Relaxed structures from a DFT study of SiH3SiH2 adsorbed on Ru(10-15) precovered with 2.4 Me-amd per nm²

They can include metastable forms and reference structures, such as a clean host or a free molecule. Learned potentials proposed many of the starting structures, and made any amorphous part.

A slab (C16H41N8Ru100Si2), relaxed in rev-vdW-DF2 with the first 50 atoms held:
167
Lattice="14.2115 0 0 -6.4626 11.9131 0 0 0 25" pbc="T T F"
Ru 7.378 0.919 6
Ru 6.086 3.301 6
Ru 4.793 5.684 6
Ru 3.501 8.067 6
Ru 2.208 10.449 6
Ru 0.273 0.148 6.134
Ru -1.02 2.53 6.134
Ru -2.312 4.913 6.134
Ru -3.605 7.296 6.134
Ru -4.897 9.678 6.134
Ru 4.793 1.058 6.803
Ru 3.501 3.441 6.803
Ru 2.208 5.824 6.803
Ru 0.916 8.206 6.803
Ru -0.377 10.589 6.803
Ru 11.899 0.287 6.937
Ru 10.607 2.67 6.937
Ru 9.314 5.053 6.937
Ru 8.022 7.435 6.937
Ru 6.729 9.818 6.937
Ru 2.208 1.198 7.607
Ru 0.916 3.581 7.607
Ru -0.377 5.963 7.607
Ru -1.669 8.346 7.607
Ru -2.962 10.729 7.607
Ru 9.314 0.427 7.741
Ru 8.022 2.81 7.741
Ru 6.729 5.192 7.741
Ru 5.437 7.575 7.741
Ru 4.144 9.957 7.741
Ru -0.377 1.338 8.411
Ru -1.669 3.72 8.411
Ru -2.962 6.103 8.411
Ru -4.254 8.485 8.411
Ru -5.547 10.868 8.411
Ru 6.729 0.567 8.544
Ru 5.437 2.949 8.544
Ru 4.144 5.332 8.544
Ru 2.852 7.714 8.544
Ru 1.559 10.097 8.544
Ru 11.25 1.477 9.214
Ru 9.957 3.86 9.214
Ru 8.665 6.242 9.214
Ru 7.372 8.625 9.214
Ru 6.08 11.008 9.214
Ru 4.144 0.706 9.348
Ru 2.852 3.089 9.348
Ru 1.559 5.471 9.348
Ru 0.267 7.854 9.348
Ru -1.026 10.237 9.348
Ru 8.662 1.614 10.016
Ru 7.374 4.008 10.01
Ru 6.082 6.379 10.02
Ru 4.793 8.766 10.023
Ru 3.49 11.149 10.016
Ru 1.562 0.849 10.125
Ru 0.281 3.236 10.127
Ru -1.027 5.609 10.122
Ru -2.314 7.999 10.129
Ru -3.608 10.385 10.133
Ru 6.085 1.75 10.768
Ru 4.782 4.142 10.785
Ru 3.5 6.516 10.766
Ru 2.187 8.909 10.786
Ru 0.903 11.286 10.765
Ru 11.905 3.343 10.918
Ru 10.59 5.753 10.938
Ru 9.293 8.109 10.927
Ru 8 10.52 10.946
Ru 13.177 0.968 10.953
Ru 3.468 1.879 11.641
Ru 2.174 4.274 11.647
Ru 0.884 6.653 11.64
Ru -1.681 11.42 11.642
Ru 10.565 1.104 11.724
Ru 9.294 3.477 11.705
Ru -0.395 9.045 11.65
Ru 5.413 10.667 11.695
Ru 7.959 5.823 11.808
Ru 6.634 8.25 11.777
Ru 0.87 2.038 12.332
Ru -0.397 4.386 12.333
Ru -4.292 11.603 12.33
Ru -1.657 6.783 12.37
Ru 4.045 8.382 12.45
Ru -2.976 9.21 12.385
Ru 7.936 1.209 12.479
Ru 6.647 3.559 12.465
Ru 2.762 10.781 12.464
Ru 5.388 6.007 12.556
Ru 12.527 2.137 13.137
Ru 11.294 4.464 13.13
Ru 4.156 3.794 13.21
Ru 9.913 6.918 13.245
Ru 8.549 9.343 13.172
Ru 7.496 11.831 13.182
Ru 5.423 1.407 13.292
Ru 2.808 6.156 13.29
Ru 1.614 8.564 13.292
Ru 0.259 10.966 13.312
N 8.043 6.099 13.918
N 6.866 8.22 13.873
H -2.505 9.69 13.964
C 6.814 6.809 14.216
H 5.946 10.066 14.307
H 9.099 4.345 14.393
Si -2.402 6.262 14.548
H 7.336 4.201 14.65
H 4.89 8.645 14.588
Si -3.859 8.766 14.586
C 8.214 4.89 14.74
C 5.936 9.031 14.671
H 10.043 2.115 14.819
H 11.556 4.518 14.833
H 8.889 9.79 14.765
N 12.03 1.509 15.041
H 3.053 10.631 15.002
H -0.472 8.797 15.141
N 14.017 0.35 15.214
N 2.398 8.656 15.228
H 1.877 0.098 15.312
N 5.417 1.214 15.335
N 2.51 6.345 15.312
N -0.412 10.888 15.258
H 2.277 4.274 15.423
H 4.922 3.237 15.479
C 10.725 1.813 15.624
C 6.2 6.498 15.577
H 6.073 5.419 15.71
H 5.203 6.94 15.667
H 6.222 9.029 15.74
C 12.953 0.911 15.804
H 8.354 5.153 15.805
C 2.831 9.923 15.82
H -1.888 6.492 15.95
C 2.525 7.529 15.943
C -0.524 9.579 15.911
C 5.633 0.045 15.955
C 1.025 0.165 16.003
H -3.497 9.075 16.013
H 10.288 0.927 16.121
C 5.043 2.368 16.149
C 2.378 5.127 16.108
H 10.783 2.64 16.356
H 6.841 6.881 16.4
H -1.485 9.471 16.437
H 3.747 9.809 16.426
H 2.05 10.399 16.44
H 0.288 9.389 16.633
H -5.456 11.148 16.601
H 1.203 1.021 16.678
H 4.085 2.215 16.678
H 1.473 5.152 16.744
H 3.258 4.952 16.756
H 5.822 2.632 16.888
C 12.775 0.878 17.301
C 2.676 7.565 17.445
C -1.09 11.84 17.439
H 11.814 0.405 17.552
H -2.166 11.687 17.633
H 12.746 1.898 17.718
H 13.57 0.314 17.799
H 3.639 7.131 17.76
H 2.605 8.581 17.844
H 1.885 6.961 17.914
H -0.549 10.996 17.88
H 5.671 0.839 17.968

A slab (C16H41N8Ru100Si2), relaxed in rev-vdW-DF2 with the first 50 atoms held:
167
Lattice="14.2115 0 0 -6.4626 11.9131 0 0 0 25" pbc="T T F"
Ru 7.378 0.919 6
Ru 6.086 3.301 6
Ru 4.793 5.684 6
Ru 3.501 8.067 6
Ru 2.208 10.449 6
Ru 0.273 0.148 6.134
Ru -1.02 2.53 6.134
Ru -2.312 4.913 6.134
Ru -3.605 7.296 6.134
Ru -4.897 9.678 6.134
Ru 4.793 1.058 6.803
Ru 3.501 3.441 6.803
Ru 2.208 5.824 6.803
Ru 0.916 8.206 6.803
Ru -0.377 10.589 6.803
Ru 11.899 0.287 6.937
Ru 10.607 2.67 6.937
Ru 9.314 5.053 6.937
Ru 8.022 7.435 6.937
Ru 6.729 9.818 6.937
Ru 2.208 1.198 7.607
Ru 0.916 3.581 7.607
Ru -0.377 5.963 7.607
Ru -1.669 8.346 7.607
Ru -2.962 10.729 7.607
Ru 9.314 0.427 7.741
Ru 8.022 2.81 7.741
Ru 6.729 5.192 7.741
Ru 5.437 7.575 7.741
Ru 4.144 9.957 7.741
Ru -0.377 1.338 8.411
Ru -1.669 3.72 8.411
Ru -2.962 6.103 8.411
Ru -4.254 8.485 8.411
Ru -5.547 10.868 8.411
Ru 6.729 0.567 8.544
Ru 5.437 2.949 8.544
Ru 4.144 5.332 8.544
Ru 2.852 7.714 8.544
Ru 1.559 10.097 8.544
Ru 11.25 1.477 9.214
Ru 9.957 3.86 9.214
Ru 8.665 6.242 9.214
Ru 7.372 8.625 9.214
Ru 6.08 11.008 9.214
Ru 4.144 0.706 9.348
Ru 2.852 3.089 9.348
Ru 1.559 5.471 9.348
Ru 0.267 7.854 9.348
Ru -1.026 10.237 9.348
Ru 8.669 1.62 10.01
Ru 7.377 4 10.015
Ru 6.087 6.382 10.004
Ru 4.792 8.772 9.992
Ru 3.49 11.144 10.017
Ru 1.561 0.856 10.114
Ru 0.27 3.229 10.118
Ru -1.018 5.616 10.134
Ru -2.314 7.993 10.133
Ru -3.598 10.366 10.114
Ru 6.074 1.758 10.791
Ru 4.791 4.151 10.778
Ru 3.482 6.51 10.787
Ru 2.207 8.9 10.78
Ru 0.912 11.28 10.784
Ru 13.183 0.965 10.902
Ru 11.887 3.365 10.912
Ru 10.596 5.746 10.912
Ru 9.3 8.146 10.945
Ru 7.995 10.506 10.944
Ru 3.468 1.88 11.606
Ru 2.17 4.284 11.633
Ru 0.887 6.64 11.634
Ru -0.427 9.035 11.635
Ru -1.7 11.42 11.622
Ru 10.593 1.118 11.722
Ru 9.296 3.509 11.724
Ru 8.006 5.887 11.718
Ru 6.701 8.266 11.733
Ru 5.429 10.657 11.714
Ru 0.871 1.998 12.319
Ru -1.708 6.783 12.337
Ru -4.304 11.597 12.296
Ru -0.414 4.4 12.428
Ru -3.016 9.167 12.4
Ru 7.987 1.324 12.526
Ru 6.663 3.656 12.549
Ru 5.367 6.015 12.468
Ru 4.161 8.352 12.481
Ru 2.873 10.789 12.581
Ru 12.514 2.187 13.066
Ru 11.257 4.5 13.088
Ru 9.97 6.923 13.115
Ru 7.443 11.737 13.139
Ru 4.107 3.801 13.216
Ru 2.908 6.169 13.246
Ru 8.702 9.36 13.17
Ru 5.362 1.418 13.259
Ru 1.481 8.507 13.288
Ru 0.154 10.917 13.303
H 8.388 1.761 14.115
Si 8.488 0.003 14.434
Si 3.439 9.377 14.428
H -3.885 11.723 14.357
H 8.536 5.063 14.51
N -3.688 9.604 14.498
N -0.15 4.495 14.573
H 1.922 4.79 14.616
H 7.345 7.104 14.629
N 6.845 3.867 14.681
N 12.071 3.343 14.828
N 4.843 2.739 14.923
H 0.918 6.27 14.944
N 7.563 9.153 14.924
H 1.89 8.732 14.96
C -3.443 10.949 15.024
H 0.461 11.31 14.958
H 10.29 2.306 15.067
C 0.998 5.18 15.129
N -3.719 7.358 15.069
H -2.364 11.179 15.097
H 2.908 2.013 15.198
N 7.47 11.45 15.166
C 8.012 4.482 15.283
C -1.032 3.949 15.386
C 7.202 7.837 15.432
C -3.378 8.599 15.376
H 0.226 1.53 15.466
C 5.987 3.278 15.48
H 10.379 5.361 15.634
C 11.102 2.676 15.704
H 8.708 3.717 15.661
H 6.139 7.793 15.733
C 7.34 10.211 15.692
C 3.775 2.277 15.82
H 8.91 0.276 15.855
H 3.879 9.621 15.851
C 10.777 6.3 16.028
H -3.939 11.098 16.001
C -0.067 0.661 16.069
H 7.742 5.155 16.115
H 11.535 1.809 16.23
H 1.156 5.014 16.204
H -2.351 6.166 16.172
H 7.832 7.542 16.293
H 4.069 1.381 16.397
H -1.72 9.532 16.352
H 3.468 3.072 16.523
H 10.669 3.358 16.458
H 13.24 0.931 16.64
C -2.604 8.932 16.624
H 0.743 0.458 16.798
C -0.848 3.968 16.887
C 6.213 3.189 16.965
H 10.305 6.497 17.009
H -2.257 8.037 17.146
C 6.927 10.018 17.131
H 7.278 3.055 17.192
H 0.049 3.397 17.173
H 5.997 9.432 17.173
H -0.709 4.994 17.257
H -3.203 9.531 17.329
H 5.659 2.354 17.406
H -1.703 3.533 17.411
H 5.881 4.117 17.464
H 6.75 10.967 17.646
H 7.69 9.452 17.691

A slab (C16H41N8Ru100Si2), relaxed in rev-vdW-DF2 with the first 50 atoms held:
167
Lattice="14.2115 0 0 -6.4626 11.9131 0 0 0 25" pbc="T T F"
Ru 7.378 0.919 6
Ru 6.086 3.301 6
Ru 4.793 5.684 6
Ru 3.501 8.067 6
Ru 2.208 10.449 6
Ru 0.273 0.148 6.134
Ru -1.02 2.53 6.134
Ru -2.312 4.913 6.134
Ru -3.605 7.296 6.134
Ru -4.897 9.678 6.134
Ru 4.793 1.058 6.803
Ru 3.501 3.441 6.803
Ru 2.208 5.824 6.803
Ru 0.916 8.206 6.803
Ru -0.377 10.589 6.803
Ru 11.899 0.287 6.937
Ru 10.607 2.67 6.937
Ru 9.314 5.053 6.937
Ru 8.022 7.435 6.937
Ru 6.729 9.818 6.937
Ru 2.208 1.198 7.607
Ru 0.916 3.581 7.607
Ru -0.377 5.963 7.607
Ru -1.669 8.346 7.607
Ru -2.962 10.729 7.607
Ru 9.314 0.427 7.741
Ru 8.022 2.81 7.741
Ru 6.729 5.192 7.741
Ru 5.437 7.575 7.741
Ru 4.144 9.957 7.741
Ru -0.377 1.338 8.411
Ru -1.669 3.72 8.411
Ru -2.962 6.103 8.411
Ru -4.254 8.485 8.411
Ru -5.547 10.868 8.411
Ru 6.729 0.567 8.544
Ru 5.437 2.949 8.544
Ru 4.144 5.332 8.544
Ru 2.852 7.714 8.544
Ru 1.559 10.097 8.544
Ru 11.25 1.477 9.214
Ru 9.957 3.86 9.214
Ru 8.665 6.242 9.214
Ru 7.372 8.625 9.214
Ru 6.08 11.008 9.214
Ru 4.144 0.706 9.348
Ru 2.852 3.089 9.348
Ru 1.559 5.471 9.348
Ru 0.267 7.854 9.348
Ru -1.026 10.237 9.348
Ru 8.665 1.616 10.015
Ru 7.369 4.007 10.017
Ru 6.081 6.379 10.024
Ru 4.792 8.766 10.019
Ru 3.492 11.146 10.01
Ru 1.569 0.848 10.132
Ru 0.283 3.237 10.125
Ru -1.03 5.608 10.12
Ru -2.317 7.995 10.125
Ru -3.611 10.387 10.13
Ru 6.08 1.749 10.781
Ru 4.776 4.137 10.785
Ru 3.503 6.52 10.767
Ru 2.188 8.91 10.787
Ru 0.913 11.294 10.755
Ru 11.906 3.339 10.923
Ru 10.589 5.753 10.942
Ru 9.288 8.11 10.928
Ru 13.178 0.965 10.964
Ru 7.997 10.524 10.957
Ru 2.187 4.269 11.64
Ru 0.883 6.644 11.637
Ru -0.407 9.043 11.637
Ru -1.69 11.434 11.644
Ru 10.571 1.105 11.713
Ru 3.479 1.894 11.652
Ru 9.297 3.479 11.699
Ru 5.412 10.667 11.698
Ru 7.957 5.824 11.806
Ru 6.629 8.251 11.785
Ru 0.862 2.034 12.331
Ru -0.395 4.39 12.33
Ru -4.295 11.595 12.339
Ru -1.656 6.783 12.372
Ru -2.964 9.216 12.377
Ru 7.953 1.214 12.469
Ru 6.62 3.572 12.473
Ru 5.376 5.994 12.548
Ru 4.015 8.383 12.468
Ru 2.765 10.763 12.474
Ru 12.529 2.143 13.143
Ru 11.303 4.469 13.133
Ru 9.919 6.921 13.248
Ru 1.569 8.579 13.213
Ru 8.56 9.335 13.174
Ru 7.504 11.835 13.203
Ru 5.481 1.382 13.32
Ru 4.087 3.799 13.312
Ru 2.823 6.19 13.289
Ru 0.287 10.937 13.286
N 8.045 6.106 13.915
N 6.854 8.21 13.88
H -2.414 9.695 13.915
C 6.82 6.807 14.23
H 5.917 10.045 14.304
H 9.107 4.354 14.363
H 9.966 2.344 14.644
H 7.337 4.19 14.571
Si -2.399 6.264 14.554
H 4.87 8.626 14.603
Si -3.796 8.773 14.571
C 8.21 4.881 14.706
C 5.919 9.016 14.677
H 11.56 4.519 14.839
H -5.256 9.723 14.774
H 3.205 1.512 14.911
N 11.835 1.47 14.968
N 3.021 3.595 15.074
H -0.215 8.824 15.232
N 13.721 0.157 15.256
H 1.566 2.07 15.297
N 2.598 5.869 15.287
N -0.139 10.909 15.279
N 5.85 1.264 15.366
C 10.491 1.805 15.44
C 2.64 2.247 15.495
H 5.529 3.317 15.563
C 6.214 6.488 15.592
C 12.595 0.695 15.75
H 9.903 0.894 15.66
C 2.465 4.611 15.745
H 6.084 5.41 15.72
H 5.219 6.93 15.696
H 2.623 7.907 15.722
H 6.205 9.02 15.745
H -4.97 11.597 15.714
H 8.316 5.107 15.783
C 6.143 0.117 15.991
H -1.874 6.495 15.952
H -3.357 9.102 15.974
C -0.092 9.627 15.977
C 5.87 2.478 16.18
C 2.249 6.975 16.174
C -5.944 11.619 16.215
H 10.52 2.448 16.339
H 1.157 7.078 16.299
H 6.863 6.864 16.411
H 6.889 2.704 16.548
H 0.872 9.472 16.493
H 2.839 2.069 16.568
H 8.068 10.599 16.593
H 0.796 3.654 16.681
H -0.913 9.521 16.708
C 1.626 4.321 16.966
H 0.594 0.392 17.076
H 5.195 2.412 17.051
C 12.152 0.416 17.167
H 2.712 6.868 17.172
H 4.675 11.901 17.155
H 1.194 5.225 17.4
C 6.3 0.109 17.494
H 2.206 3.801 17.745
H 6.348 11.62 17.676
H 7.031 0.871 17.803
H 12.1 1.341 17.763
H 0.179 11.054 17.869
H 5.349 0.356 17.995

A slab (C16H41N8Ru100Si2), relaxed in rev-vdW-DF2 with the first 50 atoms held:
167
Lattice="14.2115 0 0 -6.4626 11.9131 0 0 0 25" pbc="T T F"
Ru 7.378 0.919 6
Ru 6.086 3.301 6
Ru 4.793 5.684 6
Ru 3.501 8.067 6
Ru 2.208 10.449 6
Ru 0.273 0.148 6.134
Ru -1.02 2.53 6.134
Ru -2.312 4.913 6.134
Ru -3.605 7.296 6.134
Ru -4.897 9.678 6.134
Ru 4.793 1.058 6.803
Ru 3.501 3.441 6.803
Ru 2.208 5.824 6.803
Ru 0.916 8.206 6.803
Ru -0.377 10.589 6.803
Ru 11.899 0.287 6.937
Ru 10.607 2.67 6.937
Ru 9.314 5.053 6.937
Ru 8.022 7.435 6.937
Ru 6.729 9.818 6.937
Ru 2.208 1.198 7.607
Ru 0.916 3.581 7.607
Ru -0.377 5.963 7.607
Ru -1.669 8.346 7.607
Ru -2.962 10.729 7.607
Ru 9.314 0.427 7.741
Ru 8.022 2.81 7.741
Ru 6.729 5.192 7.741
Ru 5.437 7.575 7.741
Ru 4.144 9.957 7.741
Ru -0.377 1.338 8.411
Ru -1.669 3.72 8.411
Ru -2.962 6.103 8.411
Ru -4.254 8.485 8.411
Ru -5.547 10.868 8.411
Ru 6.729 0.567 8.544
Ru 5.437 2.949 8.544
Ru 4.144 5.332 8.544
Ru 2.852 7.714 8.544
Ru 1.559 10.097 8.544
Ru 11.25 1.477 9.214
Ru 9.957 3.86 9.214
Ru 8.665 6.242 9.214
Ru 7.372 8.625 9.214
Ru 6.08 11.008 9.214
Ru 4.144 0.706 9.348
Ru 2.852 3.089 9.348
Ru 1.559 5.471 9.348
Ru 0.267 7.854 9.348
Ru -1.026 10.237 9.348
Ru 8.673 1.619 10.001
Ru 7.375 3.999 10.009
Ru 6.071 6.382 10.006
Ru 4.782 8.765 9.991
Ru 3.5 11.148 10.02
Ru 1.571 0.845 10.123
Ru 0.286 3.23 10.124
Ru -1.016 5.623 10.132
Ru -2.31 7.994 10.131
Ru -3.602 10.377 10.134
Ru 6.066 1.766 10.778
Ru 4.791 4.148 10.771
Ru 3.488 6.511 10.758
Ru 2.219 8.902 10.777
Ru 0.912 11.29 10.776
Ru 13.175 0.991 10.924
Ru 11.884 3.375 10.949
Ru 9.311 8.125 10.938
Ru 8.019 10.509 10.925
Ru 10.592 5.755 10.956
Ru 3.479 1.89 11.641
Ru -0.409 9.032 11.626
Ru -1.698 11.433 11.609
Ru 10.603 1.132 11.711
Ru 9.326 3.517 11.721
Ru 2.196 4.275 11.658
Ru 7.995 5.894 11.693
Ru 0.902 6.636 11.654
Ru 6.706 8.261 11.725
Ru 5.428 10.642 11.726
Ru 0.877 2.029 12.321
Ru -0.399 4.4 12.334
Ru -1.701 6.772 12.347
Ru -3.003 9.169 12.409
Ru -4.297 11.533 12.397
Ru 7.981 1.31 12.527
Ru 6.652 3.634 12.482
Ru 5.359 6.005 12.47
Ru 4.155 8.332 12.496
Ru 2.865 10.803 12.572
Ru 12.603 2.22 13.121
Ru 8.649 9.293 13.122
Ru 7.343 11.705 13.07
Ru 5.442 1.433 13.221
H 8.342 2.946 13.23
Ru 11.389 4.587 13.184
Ru 9.889 6.929 13.151
Ru 4.188 3.79 13.291
Ru 2.857 6.12 13.315
Ru 1.498 8.521 13.268
Ru 0.18 10.939 13.288
Si 8.515 0.096 14.433
Si 3.466 9.445 14.42
N -2.48 9.695 14.402
N -3.727 11.667 14.426
H -1.615 7.8 14.61
H 1.373 1.332 14.678
H 9.134 4.517 14.793
N 8.7 6.571 14.824
H 12.132 0 14.906
H 7.405 4.885 14.882
H 1.946 8.796 14.933
N 8.112 8.806 15.014
C -2.915 10.795 15.032
H 0.627 11.169 14.956
N 12.079 2.075 15.082
H 0.606 6.407 15.124
C 2.232 0.882 15.209
N 11.553 4.323 15.242
C 8.406 5.2 15.24
C -1.778 8.704 15.218
H 2.983 1.686 15.316
N 4.232 4.022 15.343
N 2.522 5.591 15.262
C 7.97 7.53 15.408
H 5.846 2.696 15.492
H -3.089 6.346 15.524
H -0.777 9.048 15.536
H 7.923 10.826 15.467
C 12.134 0.76 15.709
H 6.419 9.898 15.725
H 8.918 0.423 15.849
C 11.803 3.15 15.832
H 3.913 9.656 15.849
C 7.518 9.863 15.818
C 1.304 6.089 15.909
C 3.336 4.795 15.974
H 6.251 6.418 16.013
C -2.729 5.497 16.109
H -2.37 8.415 16.105
H 1.874 0.574 16.209
C 5.191 3.278 16.16
H 11.249 0.556 16.337
H 13.047 0.624 16.317
H 8.445 5.086 16.339
C 6.941 7.159 16.45
H 0.812 5.295 16.499
H -1.733 5.754 16.516
C -2.478 11.048 16.46
H 1.498 6.961 16.56
H -1.477 10.641 16.64
H 4.015 0.207 16.682
H 5.839 3.947 16.757
H 6.343 8.02 16.763
H 4.694 2.575 16.852
H 7.787 9.768 16.888
H 10.788 5.357 16.955
H -3.17 10.57 17.175
C 11.805 3.058 17.341
H 7.398 6.704 17.343
C 3.241 4.751 17.48
H 12.117 2.072 17.694
H 10.805 3.269 17.752
H -1.719 3.805 17.767
H 2.793 3.802 17.822
H 4.241 4.813 17.931
H 2.639 5.575 17.874
